First-principles data

* phosphorus at the Σ5 [001](310) symmetrical tilt grain boundary in fcc rhodium, interstitial, 4.38 solute atoms per nm²: PBEsol + Landauer transport (remark: the same calculation in r2SCAN missed its lab check on pure metals' clean boundaries; the solute changed the boundary's structure; may not be converged) excess specific resistance relative to the clean boundary 0.012 fΩ m², resistance–area product (RA) 0.555 fΩ m², electron reflection coefficient R (mean) 56.6 %, Landauer conductance per unit cross-sectional area 1.019 ×10¹⁵ S/m²
* a-InGaZnO4 obtained at a quenching rate of 3 K ps⁻¹, O atom (neighbours In at 2.19 Å (which has 4 O), In at 2.20 Å (5 O), In at 2.22 Å (5 O), In at 2.30 Å (6 O); 2.65 Å from the defect) at an O vacancy holding one H (charge +1; as H on metal; the missing O was bonded to 2 In and 1 Zn; nearest metals Zn at 1.8 Å, In at 2.1 Å, In at 2.1 Å, Ga at 3.3 Å and Zn at 3.5 Å): r²SCAN (remark: not checked against measurements; a learned potential made the glass; without the cell's charged background, about 0.2 eV higher per unit of positive charge; with the core hole its sign may differ) initial-state ΔBE(O 1s) vs. the O mean in the defect-free film 0.52 eV, O 1s BE shift (initial state only, same atom, defective minus pristine) 0.50 eV
* Pd8In2Se [P4/mmm, #123], r2SCAN structure: GGA-PBEsol resistivity–mean free path product for transport along a, constant-λ approximation 27.9 ×10⁻¹⁶ Ω m², ρλ along the c axis at constant λ 40.9 ×10⁻¹⁶ Ω m², ρλ (constant λ, from direction-averaged σ) 31.2 ×10⁻¹⁶ Ω m²
* AlN [P63mc], basal 30° Shockley partial, Burgers vector 1/3⟨1-100⟩, line along ⟨11-20⟩, glide plane (0001), core structure: shuffle set, without the glide set's core column, dipole array with cores 14 Å apart: r²SCAN (remark: not checked against measurements) dislocation core energy per unit length (core radius rc = b), average of the Al and N cores 1.257 eV/Å, total energy per unit length of dislocation line, E_core + Eel + ESF, Al/N core average 1.738 eV/Å, elastic energy prefactor Kb²/(4π) of the dislocation line 0.226 eV/Å, dislocation excess volume per unit length (average of Al and N cores) 3.6 Å³/Å
* clean Mo(110), reaction MoO2Cl2 → MoO2Cl2* (between the inhibitors) at a full inhibitor layer of butanal (bound by butanal → C4H7O* + ½ H2; 5.9 per nm²), 1.54 nm² cell, gas at 10 Pa: transition-state theory on r2SCAN+rVV10 (remark: not checked against measurements; from a constrained structure, not a true saddle; the top may be a constrained point on the way into the layer; with estimated vibrations) log10 of the reaction probability at 400 °C -9.4
* amorphous multicomponent oxide with In, Ga and Zn cations in a mole ratio of 2:1:1, O atom (bonded to 2 In and 2 Zn at 1.94 to 2.12 Å), defect-free, quenched sample 4: HSE06 on r2SCAN geometries (remark: such values missed their lab check; a learned potential made the glass) NQCC C_Q for ¹⁷O -2.90 MHz
* bare Mo(110) versus amorphous SiO2 with 4.1 OH per nm², initial uptake of MoCl5 after the inhibitor butyl(dimethylamino)dimethylsilane (100 Pa; a layer with a one-molecule gap in each cell wherever it stays), precursor at 10 Pa: transition-state theory on r2SCAN+rVV10 (no better than guessing on published processes) (remark: this method missed its lab check on sticking probabilities; first steps on ideal surfaces, not a film's selectivity; one patch of a glass that a learned potential made; the slab has a lower form; this approach missed its lab check on selectivity; uptake on Mo(110) is rough; uptake on SiO2 is rough) log10(R_Mo(110)/R_SiO2) for uptake at 250 °C 4.9, log10(R_Mo(110)/R_SiO2) for uptake at 400 °C 4.9
* gas-phase reaction BMe2(NHiPr) → BMe2(NH2) + propene: PBE0-D3(BJ) (remark: not checked against measurements) reaction enthalpy at 298 K 79.3 kJ/mol, reaction entropy at 298 K and 1 bar 171 J/(mol K)
* dried amorphous SiO2, with strained, exposed Si and 1.4 free OH per nm², reaction SiHCl3 → SiHCl2* + Cl* (opening one of the surface's Si-O bonds), 1.45 nm² cell, gas at 10 Pa: transition-state theory on ωB97M-V//r2SCAN+rVV10 (remark: r2SCAN+rVV10 missed its lab check on sticking probabilities; one patch of a glass that a learned potential made; the slab has a lower form) Arrhenius activation energy of the reaction from the adsorbed state at 250 °C 0.38 eV, log10 k_fwd (k_fwd in s⁻¹, adsorbed reactant) at 250 °C 7.8, log10 of the reverse rate constant in s⁻¹ at 250 °C 0.9, log10 of forward reaction events per site per second at 250 °C, disregarding the reverse reaction 1.1
* gaseous ZnMe(StBu)⁻, doublet, anion of: (tert-butanethiolato)(methyl)zinc: ωB97X-D3(BJ) Hirshfeld charge on Zn -0.05 e, total Hirshfeld charge of the methyl group -0.40 e, Hirshfeld charge on the tert-butanethiolato ligand -0.55 e, Hirshfeld spin population on the Zn atom 0.76, CH3 spin population (Hirshfeld) 0.13, Hirshfeld spin population on the tert-butanethiolato ligand 0.11
* interstitial H near the interface of amorphous HfO2 on amorphous InGaZnO4, 5.8 Å into the amorphous InGaZnO4 from interface 2, bonded to 1 O at charge +1, bonded to 1 O at charge -1: r²SCAN (remark: one site in one model; shallow levels aren't counted) stable defect charge from VBM to CBM of amorphous InGaZnO4 1 e
* gaseous trimethyl(methylcyclopentadienyl)platinum (Pt(MeCp)Me3), C atom (bonded to H, 2 C and Pt; C-C 1.41 to 1.43 Å, C-Pt 2.33 Å; one of 2 alike), isolated molecule: r2SCAN ΔSCF on r2SCAN+rVV10 geometries (remark: its lab check passed, but lacked some of these elements) C 1s BE (vs. E_vac, one-point calibration to experiment) 290.20 eV, shift in C 1s core ionisation energy relative to carbon attached to 4 H in CH4 gas -0.64 eV, ΔBE_initial(C 1s) vs. C bonded to 4 H in CH4(g) 1.18 eV, electronic relaxation part of the carbon 1s XPS shift, referenced to C attached to 4 H in CH4 vapour -1.82 eV
* clean Ru(0001), (cyclopentadienyl)tris(dimethylamido)hafnium adsorbed on a full inhibitor layer of 1-hexyne (bound by BuCCH → C6H9* + ½ H2; 6.3 per nm²), 1.57 nm² cell: r2SCAN+rVV10 nearest molecule-to-inhibitor H-H distance 2.16 Å, Hf height of the precursor above the pristine layer's top heavy atom 4.1 Å, net QTAIM (Bader) charge of the adsorbed species 0.01 e
* amorphous TiO2 with 4.1 OH per nm², reaction O-H* + Ru(tmm)(CO)3 → O-Ru(CO)3(tmm·H)* (Ru(tmm)(CO)3 = tricarbonyl(trimethylenemethane)ruthenium) at a full inhibitor layer of bis(dimethylamino)dimethylsilane (bound by SiMe2(NMe2)2 + H* → SiC4H12N* + C2H7N; 2.0 per nm²), less one molecule per cell,, 1.46 nm² cell: r2SCAN+rVV10 (remark: one patch of a glass that a learned potential made) Bader charge on the reacting O atom in the transition state -1.20 e, Bader charge on the reacting H atom in the transition state 0.59 e, Bader charge on the reacting Ru atom in the transition state 0.95 e, Bader charge on the reacting C atom in the transition state -0.14 e
* c-BN, O_i center, neutral, 1e20 defects/cm³: r2SCAN + T-matrix and Boltzmann transport (remark: this method missed its lab check) lattice thermal conductivity at room temperature with defect scattering from force-constant changes only (defect mass neglected) 469 W/m-K
* Hf5ZnSb3 [P63/mcm, #193], r2SCAN structure: GGA-PBEsol average Fermi velocity 3.75 ×10⁵ m/s